{"compound": "a-InGaZnO4 (cooling rate 270 K/ps)", "system": "O atom (bonded to 1 In and 3 Zn; 3.28 Å from the defect) at an O vacancy (charge +2; the missing O was bonded to 1 In, 1 Ga and 2 Zn; nearest metals In at 2.2 Å, Ga at 2.4 Å, Zn at 2.4 Å, Zn at 2.5 Å and In at 3.6 Å)", "method": "DFT (r2SCAN)", "remark": "such values missed their lab check; a learned potential made the glass; the sign means little, as η is near 1", "¹⁷O quadrupole coupling C_Q (eQV_zz/h) [MHz]": 2.79, "quadrupole asymmetry parameter η": 0.92}